Relaxed structures from a DFT study of interstitial O near the interface of SiO2 on Si0.75Ge0.25(001) strained to Si

They can include metastable forms and reference structures, such as a clean host or a free molecule. Learned potentials proposed many of the starting structures, and made any amorphous part.

A periodic cell (Ge20H6O70Si113), relaxed in HSE06:
209
Lattice="10.8886 0 0 0 10.8886 0 0.5327 0.1803 30.2467" pbc="T T T"
O 2.805 8.172 0.182
O 8.321 2.688 0.277
Si 1.65 7.077 0.616
Si 3.92 9.298 0.648
Si 1.26 1.257 0.739
Si 4.387 4.101 0.67
Si 9.125 9.081 0.735
Si 7.238 1.555 0.789
Si 9.439 3.757 0.849
Si 7.439 7.352 0.76
Si 2.796 5.396 1.862
Si 5.566 8.173 1.937
Si 8.301 5.495 1.96
Si 0.068 8.17 1.96
Si 2.797 10.889 1.982
Si 5.658 2.736 2.066
Si 8.273 10.815 2.09
Si 0.041 2.595 2.193
Si 4.19 1.363 3.321
Si 1.489 4.048 3.326
Si 4.187 6.749 3.25
Si 1.442 9.509 3.335
Si 6.983 4.116 3.385
Si 9.675 6.769 3.363
Si 6.833 9.513 3.397
Si 9.598 1.24 3.502
Si 2.841 8.127 4.634
Si 2.85 2.715 4.697
Ge 5.504 5.4 4.714
Si 8.262 8.134 4.688
Si 8.285 2.707 4.753
Ge 0.108 5.371 4.75
Ge 0.092 10.77 4.82
Ge 5.478 10.862 4.774
Ge 1.489 1.342 6.119
Ge 6.906 1.36 6.149
Si 4.167 4.032 6.125
Ge 1.506 6.791 6.109
Ge 6.904 6.779 6.116
Si 4.119 9.445 6.114
Si 9.629 4.002 6.152
Si 9.574 9.42 6.154
Si 5.513 2.705 7.509
Si 10.973 2.656 7.519
Si 2.837 5.389 7.499
Si 8.252 5.355 7.481
Si 5.494 8.121 7.49
Si 10.956 8.099 7.494
Si 2.8 10.808 7.493
Si 8.257 10.814 7.503
Si 4.147 1.319 8.804
Si 1.478 4.005 8.827
Si 9.591 6.726 8.815
Si 1.423 9.457 8.845
Si 6.879 9.45 8.832
Si 9.605 1.284 8.87
Si 6.912 4.006 8.873
Si 4.15 6.768 8.88
Si 8.251 2.622 10.239
Si 2.833 2.663 10.192
Ge 10.937 5.325 10.17
Ge 5.529 5.374 10.245
Si 2.761 8.126 10.227
Si 8.247 8.084 10.169
Ge 5.475 10.82 10.171
Ge 10.95 10.787 10.277
Ge 6.855 1.247 11.636
Ge 1.503 1.317 11.637
Si 4.164 3.976 11.606
Si 9.63 3.951 11.592
Ge 1.378 6.722 11.602
Si 9.545 9.377 11.609
Si 4.089 9.519 11.579
Ge 6.931 6.764 11.657
Si 2.789 5.339 12.911
Si 5.46 8.203 12.889
Si 5.485 2.629 13.015
Si 10.998 2.657 12.997
Si 8.313 5.285 12.967
Si 10.829 8.008 13.015
Si 8.169 10.669 12.983
Si 2.832 10.844 13.077
Si 4.122 6.795 14.14
Si 9.562 1.213 14.175
Si 1.387 9.375 14.237
Si 6.926 3.948 14.293
Si 1.506 4.028 14.352
Si 6.784 9.366 14.43
Si 4.194 1.346 14.509
Si 9.505 6.631 14.474
Ge 5.799 5.714 15.415
Si 10.751 10.587 15.468
Si 8.347 2.579 15.611
Si 7.524 7.399 15.589
Si 2.796 8.099 15.582
Si 3.057 2.98 15.835
Ge 11.057 5.372 15.811
Ge 5.607 10.88 15.92
O 9.697 9.568 16.228
O 0.704 0.513 16.581
Si 10.046 3.532 16.907
Si 4.29 4.716 16.96
Si 3.959 9.521 17.009
Si 1.8 6.608 17.069
Si 7.311 1.229 17.211
O 2.272 2.433 17.198
Si 0.753 1.889 17.426
O 3.057 5.648 17.516
Si 8.995 9.569 17.71
H 2.977 10.404 17.693
O 8.379 0.184 17.909
Ge 7.413 7.855 17.923
H 9.541 3.905 18.245
O 5.101 4.207 18.265
O 6.845 2.26 18.388
O 1.196 7.306 18.416
Si 5.347 8.707 18.666
O 10.169 9.139 18.757
O 0.466 1.417 18.93
Si 6.375 3.647 19.073
O 7.568 4.762 19.138
Si 10.834 7.76 19.328
O 9.803 6.493 19.361
O 5.681 10.121 19.441
Si 8.189 6.233 19.523
O 4.839 7.652 19.82
Si 11.008 1.363 20.486
O 5.866 3.313 20.558
O 9.41 1.26 20.79
O 0.441 8.206 20.804
Si 5.621 10.567 20.991
O 4.705 0.983 21.148
O 0.68 2.736 21.088
O 7.934 6.429 21.117
O 0.797 10.902 21.096
O 3.298 3.155 21.223
Si 4.656 7.792 21.428
Si 4.765 2.561 21.469
O 7.115 10.911 21.466
Si 11.05 9.537 21.695
Si 8.648 0.274 21.833
O 1.636 5.096 21.755
O 3.148 7.361 21.795
O 4.975 9.334 21.828
O 9.442 9.749 21.821
Si 1.853 3.48 21.888
O 5.652 6.821 22.238
Si 7.133 6.25 22.51
Si 2.417 6.197 22.641
O 5.26 2.76 22.991
O 7.092 4.699 22.98
O 0.789 9.306 23.154
O 8.715 0.927 23.299
O 1.715 2.905 23.382
O 3.56 5.36 23.426
O 1.448 6.84 23.745
O 7.797 7.118 23.698
Si 6.277 3.631 23.888
H 2.164 3.325 24.12
Si 0.739 8.175 24.297
Si 8.091 1.232 24.744
O 7.24 2.607 24.677
O 10.125 7.784 24.66
O 5.411 4.454 24.981
Si 3.973 5.177 24.964
Si 8.658 7.305 25.049
O 7.169 10.855 25.2
O 2.803 4.227 25.579
O 1.467 8.734 25.601
O 9.334 1.458 25.747
O 4.042 6.609 25.68
O 8.718 5.876 25.82
O 8.034 8.463 25.999
O 5.493 8.822 25.989
Si 6.905 9.603 26.203
H 2.916 10.706 26.243
O 0.768 2.705 26.38
Si 4.586 7.699 26.74
Si 2.228 9.526 26.776
Si 10.17 2.249 26.87
Si 2.034 3.586 26.851
O 9.376 3.626 27.215
Si 8.966 5.196 27.267
O 3.327 8.48 27.388
O 3.095 2.638 27.604
O 5.26 4.177 27.702
O 6.907 10.224 27.698
O 1.599 4.8 27.807
O 5.442 6.858 27.837
O 1.148 10.003 27.879
O 5.338 1.471 28.012
O 10.16 6.037 27.99
O 10.358 1.197 28.094
O 7.598 5.319 28.105
Si 4.539 2.843 28.288
Si 6.022 5.447 28.385
Si 6.121 0.26 28.759
Si 0.571 5.525 28.812
Si 11 10.786 28.835
O 9.891 9.742 29.404
O 1.386 6.717 29.528
H 7.69 7.298 29.574
O 5.078 10.215 29.571
O 7.191 0.958 29.729
O 4.37 3.136 29.869
O 10.926 4.438 29.871
H 2.345 2.332 29.97
O 5.765 5.352 29.987
O 0.852 0.364 30.186

A periodic cell (Ge20H6O70Si113, charge +1, net moment 1 μB), relaxed in HSE06:
209
Lattice="10.8886 0 0 0 10.8886 0 0.5327 0.1803 30.2467" pbc="T T T"
O 2.832 8.209 0.165
O 8.337 2.728 0.262
Si 4.422 4.128 0.646
Si 1.674 7.115 0.597
Si 3.95 9.331 0.633
Si 1.295 1.291 0.719
Si 9.16 9.115 0.748
Si 7.266 1.581 0.768
Si 9.451 3.798 0.839
Si 7.469 7.392 0.766
Si 2.831 5.433 1.842
Si 5.595 8.216 1.936
Si 2.835 0.045 1.969
Si 8.328 5.537 1.967
Si 0.109 8.211 1.961
Si 5.695 2.776 2.053
Si 8.307 10.863 2.087
Si 0.065 2.631 2.17
Si 4.216 6.792 3.246
Si 4.223 1.412 3.311
Si 1.517 4.09 3.304
Si 1.481 9.561 3.332
Si 7.009 4.162 3.387
Si 9.711 6.817 3.36
Si 6.865 9.565 3.389
Si 9.627 1.296 3.5
Si 2.882 8.183 4.635
Si 2.885 2.772 4.683
Ge 0.149 5.421 4.739
Ge 5.54 5.458 4.723
Si 8.306 8.199 4.679
Ge 5.516 0.031 4.767
Si 8.322 2.769 4.758
Ge 0.132 10.832 4.815
Ge 1.527 1.408 6.116
Ge 6.937 1.42 6.146
Si 4.194 4.088 6.125
Ge 1.542 6.845 6.103
Ge 6.954 6.854 6.111
Si 4.164 9.509 6.115
Si 9.669 4.071 6.153
Si 9.614 9.487 6.154
Si 0.133 2.733 7.518
Si 5.546 2.767 7.51
Si 8.307 5.445 7.483
Si 2.871 5.451 7.503
Si 5.554 8.202 7.493
Si 11.004 8.166 7.49
Si 2.846 10.881 7.491
Si 8.298 10.889 7.503
Si 4.179 1.39 8.822
Si 6.949 4.094 8.845
Si 9.649 6.812 8.837
Si 1.48 9.52 8.838
Si 9.645 1.371 8.86
Si 1.512 4.078 8.852
Si 4.207 6.836 8.857
Si 6.929 9.541 8.854
Si 2.877 2.745 10.221
Si 8.296 2.742 10.208
Ge 5.566 5.443 10.234
Ge 10.998 5.421 10.213
Si 2.846 8.195 10.209
Si 8.306 8.179 10.189
Ge 5.52 10.912 10.203
Ge 10.993 10.858 10.242
Ge 1.527 1.371 11.626
Ge 6.886 1.425 11.618
Si 4.21 4.074 11.635
Si 9.634 4.065 11.607
Ge 1.512 6.801 11.62
Ge 6.963 6.839 11.639
Si 9.614 9.482 11.623
Si 4.157 9.562 11.6
Si 5.525 8.232 12.935
Si 8.228 10.851 12.919
Si 11.03 2.761 12.952
Si 2.91 5.439 13.005
Si 8.3 5.398 13.008
Si 10.971 8.137 12.99
Si 5.546 2.793 13.069
Si 2.891 10.91 13.054
Si 9.557 1.402 14.157
Si 1.541 4.067 14.325
Si 4.25 6.88 14.327
Si 1.523 9.439 14.291
Si 6.854 9.544 14.332
Si 9.647 6.729 14.373
Si 4.233 1.413 14.452
Si 6.924 4.148 14.451
Si 10.573 10.484 15.134
Si 8.238 8.143 15.603
Si 8.289 2.657 15.651
Si 2.819 8.124 15.698
Si 2.901 2.813 15.796
Ge 11.049 5.364 15.763
Ge 5.678 5.699 15.836
Ge 5.564 10.889 15.865
O 9.437 9.342 16.145
O 1.968 1.856 16.82
O 10.783 0.164 16.897
Si 9.989 3.573 16.929
Si 7.196 1.221 17.148
Si 4.032 4.511 17.082
Si 1.713 6.577 17.081
Si 3.951 9.592 17.085
Si 0.476 1.741 17.403
Ge 6.961 7.23 17.465
O 2.847 5.521 17.622
Si 9.544 10.133 17.594
H 2.997 10.512 17.76
O 8.282 0.161 17.856
H 9.6 3.935 18.307
O 6.657 2.117 18.382
O 4.864 4.017 18.387
O 1.006 7.326 18.352
Si 5.344 8.593 18.62
O 9.927 9.092 18.718
O 0.373 1.371 18.953
Si 6.209 3.488 19.105
O 7.447 4.547 19.098
O 9.572 6.469 19.208
Si 10.631 7.694 19.274
Si 7.982 6.068 19.386
O 5.93 9.883 19.459
O 4.784 7.541 19.75
Si 10.936 1.267 20.527
O 5.798 3.177 20.613
O 11.128 8.108 20.745
O 9.334 1.137 20.777
O 4.694 0.824 21.026
O 7.752 6.336 20.973
Si 5.643 10.417 20.971
O 0.724 10.77 21.034
O 0.618 2.609 21.156
O 3.232 2.947 21.279
Si 4.57 7.676 21.363
Si 4.713 2.372 21.497
O 7.059 10.825 21.6
O 1.603 4.961 21.741
O 3.057 7.242 21.707
Si 10.977 9.427 21.691
O 4.892 9.216 21.759
Si 8.604 0.199 21.897
Si 1.808 3.352 21.945
O 9.387 9.671 21.896
O 5.551 6.716 22.193
Si 7.035 6.136 22.426
Si 2.372 6.088 22.61
O 6.996 4.58 22.876
O 5.234 2.557 23.011
O 0.822 9.182 23.088
O 8.758 0.917 23.316
O 3.535 5.28 23.386
O 1.656 2.831 23.451
O 7.737 6.988 23.603
O 1.411 6.729 23.722
Si 6.233 3.522 23.85
H 2.095 3.273 24.184
Si 0.694 8.07 24.255
O 10.048 7.726 24.499
O 7.25 2.578 24.662
Si 8.114 1.216 24.761
O 5.375 4.367 24.927
Si 3.964 5.139 24.929
Si 8.601 7.234 24.953
O 7.194 10.833 25.187
O 2.781 4.235 25.577
O 4.089 6.59 25.599
O 1.352 8.625 25.593
O 9.352 1.46 25.761
O 8.718 5.833 25.763
O 7.986 8.401 25.897
O 5.468 8.841 25.975
H 2.844 10.608 26.091
Si 6.905 9.576 26.178
O 0.781 2.721 26.417
Si 4.575 7.683 26.69
Si 2.17 9.461 26.708
Si 10.18 2.259 26.888
Si 2.057 3.593 26.876
O 9.371 3.629 27.219
Si 8.985 5.206 27.233
O 3.281 8.426 27.314
O 3.143 2.644 27.591
O 5.316 4.177 27.675
O 6.942 10.199 27.675
O 1.653 4.809 27.842
O 5.431 6.856 27.796
O 1.138 10.001 27.827
O 10.206 6.048 27.912
O 5.391 1.473 27.987
O 10.367 1.208 28.11
O 7.628 5.38 28.082
Si 4.592 2.846 28.268
Si 6.048 5.466 28.356
Si 6.169 0.258 28.735
Si 0.592 5.562 28.793
Si 11.033 10.794 28.822
O 9.929 9.761 29.416
O 1.389 6.764 29.516
H 7.725 7.337 29.579
O 5.116 10.226 29.55
O 7.234 0.96 29.713
O 4.427 3.147 29.85
O 10.915 4.498 29.857
H 2.375 2.392 29.968
O 5.791 5.381 29.958
O 0.935 0.373 30.144

A periodic cell (Ge40H12O139Si226, charge +2), relaxed in HSE06:
417
Lattice="10.8886 10.8886 0 -10.8886 10.8886 0 0.5327 0.1803 30.2467" pbc="T T T"
O -8.065 8.2 0.172
O 2.828 8.197 0.178
O -2.551 2.712 0.277
O -2.555 13.602 0.273
Si 1.67 7.105 0.613
Si -6.944 9.321 0.637
Si 3.949 9.318 0.643
Si 4.418 15.009 0.638
Si 1.667 17.991 0.6
Si -9.596 12.164 0.725
Si 1.288 12.163 0.716
Si -6.469 15.011 0.654
Si -3.425 7.375 0.776
Si -1.733 9.106 0.753
Si -3.627 12.453 0.772
Si 7.261 12.458 0.778
Si -1.439 14.672 0.846
Si -3.424 18.266 0.78
Si -1.732 19.997 0.755
Si -1.437 3.783 0.853
Si 2.831 16.312 1.847
Si 2.83 5.424 1.86
Si -5.298 8.204 1.945
Si -2.564 5.522 1.983
Si 0.101 8.206 1.974
Si 5.592 8.203 1.952
Si -8.057 10.921 1.983
Si 2.829 10.922 1.976
Si -2.564 16.41 1.982
Si 0.101 19.091 1.971
Si -2.582 10.85 2.099
Si 8.305 10.85 2.102
Si -5.2 13.65 2.061
Si 5.685 13.654 2.056
Si 0.068 2.616 2.183
Si 0.067 13.505 2.176
Si 1.518 4.075 3.318
Si -6.678 6.782 3.254
Si 4.212 6.783 3.263
Si -9.412 9.547 3.343
Si 1.478 9.553 3.343
Si -6.671 12.292 3.324
Si 4.216 12.293 3.316
Si 1.519 14.963 3.308
Si -3.89 4.148 3.395
Si -1.183 6.807 3.373
Si -4.025 9.551 3.399
Si 6.864 9.552 3.404
Si -3.886 15.035 3.398
Si -1.183 17.695 3.374
Si -1.262 12.175 3.51
Si 9.624 12.175 3.514
Ge 0.148 5.413 4.749
Si -8.013 8.169 4.652
Si -2.586 8.187 4.7
Si 2.875 8.174 4.654
Si -8.007 13.648 4.709
Si 2.881 13.647 4.702
Ge -5.349 16.339 4.737
Ge 0.151 16.297 4.745
Ge 5.537 16.34 4.733
Si -2.586 19.075 4.704
Si -2.576 2.756 4.773
Ge 0.132 10.825 4.83
Ge -5.372 10.911 4.776
Ge 5.512 10.914 4.774
Si -2.57 13.643 4.774
Ge 0.13 21.71 4.83
Ge -3.942 6.84 6.13
Ge 1.536 6.833 6.12
Si -6.724 9.5 6.122
Si 4.16 9.507 6.125
Ge -9.368 12.282 6.14
Ge 1.525 12.286 6.138
Si -6.692 14.97 6.143
Si 4.195 14.968 6.136
Ge -3.941 17.728 6.136
Ge 1.54 17.713 6.119
Si -1.222 4.063 6.16
Si -1.272 9.478 6.17
Ge -3.952 12.293 6.164
Ge 6.928 12.298 6.163
Si -1.215 14.947 6.161
Si -1.274 20.367 6.175
Si 0.124 2.73 7.538
Si -2.582 5.428 7.502
Si 2.871 5.447 7.525
Si -5.341 8.194 7.511
Si 0.113 8.156 7.514
Si 5.542 8.199 7.511
Si -8.035 10.868 7.51
Si -2.587 10.877 7.528
Si 2.847 10.87 7.517
Si 8.291 10.882 7.526
Si -5.336 13.647 7.529
Si 0.131 13.615 7.544
Si 5.542 13.647 7.532
Si -2.576 16.312 7.5
Si 2.874 16.325 7.527
Si 0.115 19.038 7.509
Si -6.699 12.268 8.841
Si 4.176 12.275 8.85
Si 1.511 4.072 8.868
Si -1.245 6.798 8.857
Si 4.198 6.839 8.885
Si -3.963 9.526 8.872
Si 1.476 9.513 8.864
Si 6.916 9.534 8.875
Si -1.24 12.248 8.887
Si 9.626 12.265 8.884
Si -3.927 14.963 8.87
Si 1.519 14.953 8.88
Si 6.943 14.975 8.869
Si -1.237 17.678 8.857
Si 4.208 17.713 8.879
Si 1.486 20.391 8.851
Ge 0.112 5.414 10.242
Si -2.595 8.157 10.21
Ge -5.351 10.914 10.236
Ge 5.512 10.906 10.244
Si -8.003 13.63 10.232
Ge -5.315 16.326 10.243
Si -2.6 19.04 10.194
Si 2.854 19.079 10.239
Ge 0.105 21.746 10.237
Si 2.837 8.199 10.254
Ge 0.109 10.853 10.281
Si -2.576 13.62 10.253
Si 2.873 13.616 10.262
Si 8.282 13.636 10.259
Ge 0.116 16.297 10.252
Ge 5.57 16.325 10.269
Si -1.289 9.462 11.632
Si 9.601 9.477 11.594
Si -6.711 9.551 11.627
Ge -9.363 12.253 11.615
Si -6.662 14.954 11.646
Si -1.266 4.083 11.654
Ge -3.926 6.83 11.678
Ge 1.501 6.798 11.657
Si 4.142 9.571 11.655
Ge 1.53 12.246 11.674
Ge -3.969 12.292 11.666
Ge 6.854 12.328 11.67
Si -1.224 14.928 11.66
Si 4.205 14.958 11.667
Ge -3.922 17.708 11.661
Ge 1.531 17.677 11.652
Si 5.518 8.211 12.949
Si 8.204 10.821 12.912
Si 0.147 2.739 12.955
Si 2.918 5.427 13.02
Si 0.04 8.097 13.012
Si -5.342 8.241 12.981
Si -2.655 10.812 12.973
Si -8 10.923 13.046
Si 0.147 13.601 13.036
Si -2.571 16.277 13.028
Si 0.06 19.016 12.97
Si -2.579 5.425 13.079
Si 2.848 10.887 13.138
Si -5.318 13.681 13.093
Si 2.908 16.31 13.064
Si 5.498 13.673 13.154
Si -1.273 12.166 14.234
Si 9.545 12.264 14.152
Si 1.536 4.054 14.324
Si 4.251 6.865 14.349
Si 1.416 9.416 14.327
Si 6.83 9.54 14.345
Si 4.258 17.776 14.348
Si 1.516 20.326 14.271
Si -4.008 9.521 14.409
Si -6.643 12.286 14.447
Si 1.554 14.933 14.402
Si -1.221 17.62 14.386
Si -1.271 6.782 14.482
Si -3.906 15.005 14.476
Si 6.917 15.044 14.481
Si 4.153 12.314 14.564
Si 10.669 10.578 15.249
Si 8.249 8.155 15.597
Si 0.011 10.757 15.588
Si 2.788 8.104 15.701
Si -2.513 13.521 15.676
Si 8.291 13.529 15.67
Si 2.827 19.051 15.711
Si 2.921 2.809 15.77
Ge 0.182 5.361 15.773
Ge 5.733 5.699 15.828
Si -2.635 8.209 15.796
Ge 0.184 16.292 15.792
Ge -5.152 5.766 15.866
Ge -5.305 10.919 15.884
Ge 5.543 10.876 15.886
O 9.498 9.445 16.05
Si 3.005 13.872 15.975
O 1.054 11.791 16.312
O 1.982 1.873 16.816
Si -0.893 3.586 16.939
O 10.825 11.097 16.946
Si 4.113 4.46 17.049
Si -0.837 14.511 16.963
Si 1.778 6.506 17.106
Si -6.919 9.627 17.096
Si 3.93 9.573 17.089
Si -1.475 9.745 17.073
Si -3.583 12.048 17.143
Si 7.173 12.104 17.149
Si 4.142 15.548 17.114
Si 1.746 17.511 17.095
Si 0.518 1.808 17.465
Ge -3.96 7.201 17.516
Ge 6.985 7.239 17.483
Si 0.786 12.908 17.456
O 2.292 13.525 17.463
O 2.932 5.453 17.616
Si 9.549 10.148 17.574
O -2.526 10.89 17.624
O 2.94 16.544 17.646
H -7.887 10.539 17.764
H 3.001 10.517 17.764
O 8.285 11.05 17.841
H -1.303 3.932 18.312
O -5.931 14.739 18.289
H -1.295 14.912 18.305
O 1.085 7.164 18.414
O -0.889 8.938 18.372
O -4.049 12.909 18.447
O 6.634 13.009 18.369
O 4.93 15.01 18.429
O 1.019 18.245 18.363
Si -5.554 8.587 18.641
Si 5.339 8.593 18.617
O -0.98 19.956 18.654
O 0.274 12.139 18.775
O 0.429 1.412 19.001
O -3.378 4.502 19.143
Si -4.6 14.284 19.089
Si 6.234 14.383 19.128
O -3.426 15.417 19.097
O -1.308 6.409 19.183
Si -0.262 7.661 19.153
O -1.306 17.354 19.215
Si -0.259 18.584 19.269
Si -2.889 6.044 19.4
Si -2.891 16.932 19.392
O -4.968 9.885 19.466
O 5.913 9.889 19.453
O 4.797 7.528 19.743
O -6.138 7.563 19.783
Si 0.021 12.155 20.37
Si 0.053 1.284 20.567
O 0.163 8.156 20.625
O -5.086 14.034 20.587
O 5.819 14.028 20.623
O -1.562 12.104 20.747
O 0.215 19.028 20.735
O 9.336 12.029 20.775
O 0.675 13.518 20.901
O -3.133 6.333 20.983
Si -5.255 10.442 20.969
Si 5.633 10.412 20.972
O 0.691 10.795 20.951
O -6.249 11.71 21.009
O 4.675 11.697 21.048
O -3.128 17.206 20.976
O -10.166 10.782 21.063
O 0.6 2.62 21.22
O 3.223 2.979 21.252
O 3.25 13.851 21.292
Si -6.316 7.7 21.398
Si 4.572 7.661 21.356
Si 4.715 13.249 21.506
Si -6.194 13.26 21.471
Si 0.035 9.453 21.585
O 7.055 10.827 21.583
O -3.855 10.928 21.575
O 3.056 7.238 21.692
O 1.61 15.873 21.651
O 3.056 18.167 21.75
Si 0.08 20.326 21.709
O 1.582 4.97 21.773
O -5.966 9.236 21.789
O 4.908 9.196 21.758
O -1.55 9.716 21.807
Si -2.295 11.15 21.847
Si 1.774 14.252 21.822
O 9.381 9.688 21.918
Si 8.593 11.102 21.9
Si 1.817 3.366 21.966
O -5.333 6.728 22.216
O 5.547 6.688 22.178
Si -3.848 6.141 22.436
Si -3.859 17.003 22.422
Si 2.362 6.106 22.617
Si 2.353 16.971 22.581
O -3.903 4.585 22.893
O -3.896 15.447 22.869
O 0.765 9.185 22.985
O -5.682 13.446 22.99
O 5.24 13.429 23.021
O 0.816 20.055 23.098
O -2.128 11.812 23.297
O 8.728 11.834 23.313
O 1.481 13.738 23.316
O 3.522 5.294 23.395
O 3.5 16.15 23.365
O 1.716 2.821 23.468
O -3.127 6.987 23.607
O -3.173 17.859 23.606
O 1.415 6.777 23.722
O 1.36 17.579 23.689
Si -4.673 14.392 23.836
Si 6.22 14.412 23.86
H 1.922 14.138 24.07
H 2.139 3.278 24.201
Si 0.688 8.133 24.204
Si 0.675 18.926 24.249
O -0.829 7.77 24.528
O -0.866 18.611 24.493
O -3.666 13.439 24.649
Si -2.784 12.088 24.739
O 7.235 13.478 24.692
Si 8.099 12.115 24.769
Si 3.964 5.138 24.932
O -5.521 15.243 24.917
O 5.342 15.252 24.923
Si 3.925 16.014 24.909
Si -2.27 7.242 24.959
Si -2.308 18.114 24.953
O -3.697 10.809 25.167
O 7.187 10.834 25.192
O 1.387 8.758 25.494
O 2.74 15.106 25.549
O 2.781 4.239 25.589
O 4.103 6.586 25.602
O 4.05 17.465 25.586
O 1.339 19.453 25.597
O -2.138 5.835 25.762
O -1.561 12.339 25.758
O 9.346 12.347 25.762
O -2.181 16.717 25.768
O -2.912 8.386 25.914
O 7.963 8.393 25.895
O -5.43 8.819 25.96
O 5.45 8.853 25.995
H -8.083 10.578 26.056
Si -3.997 9.563 26.168
Si 6.893 9.578 26.183
H 2.893 10.666 26.178
O 0.779 2.715 26.416
O 0.762 13.588 26.408
Si -6.33 7.665 26.672
Si 4.558 7.685 26.697
Si -8.738 9.432 26.695
Si 2.173 9.497 26.694
Si -0.711 2.254 26.889
Si 2.051 3.589 26.88
Si -0.731 13.135 26.883
Si 2.037 14.467 26.858
O -1.514 3.626 27.226
Si -1.899 5.204 27.234
O -1.532 14.51 27.22
Si -1.918 16.087 27.238
O -7.613 8.419 27.31
O 3.243 8.413 27.294
O -7.755 13.527 27.598
O 3.131 13.529 27.576
O -3.971 10.196 27.664
O 6.943 10.198 27.682
O 5.317 15.044 27.67
O -5.59 15.071 27.682
O -5.476 6.835 27.778
O 5.409 6.864 27.814
O 1.107 9.988 27.808
O 1.631 15.679 27.831
O 1.121 20.868 27.817
O 1.642 4.8 27.851
O -0.689 6.044 27.936
O -0.698 16.927 27.924
O 5.372 12.346 27.999
O -5.503 12.365 27.999
O -0.522 1.199 28.109
O -3.268 5.377 28.066
O -0.544 12.088 28.11
O -3.277 16.269 28.083
Si -6.307 13.735 28.275
Si 4.577 13.724 28.263
Si 6.041 16.34 28.342
Si -4.856 16.358 28.363
Si -4.73 11.14 28.735
Si 6.162 11.137 28.743
Si 0.587 5.552 28.808
Si 0.129 10.784 28.814
Si 11.031 10.782 28.818
Si 0.583 16.435 28.793
O -0.97 9.752 29.423
O 9.925 9.756 29.425
O 1.39 6.749 29.533
O 1.389 17.633 29.518
H -3.169 7.314 29.59
O -5.781 10.222 29.557
O 5.117 10.208 29.56
H -3.171 18.208 29.594
O -3.658 11.833 29.717
O 7.225 11.844 29.721
O 4.407 14.035 29.845
O 0.026 4.487 29.873
O -6.472 14.036 29.858
O 0.021 15.375 29.864
O 5.788 16.257 29.947
H 2.377 2.384 29.985
H 2.372 13.267 29.972
O -5.103 16.265 29.968
O -9.945 11.248 30.136
O 0.932 11.25 30.133
